Calculated properties

At the r2SCAN+SOC level, Mo substituting for Nb in NbCuIn2 [P4/mmm] (1 in 8) shows a substitution energy of 1.13 eV.

At the MS-PBEl level, Pb substituting for Cr (14-fold site) in Cr [Pm-3n] (1 in 32) (remark: doubtful: it includes the strain energy of another functional's geometry) shows a substitution energy of 3.37 eV.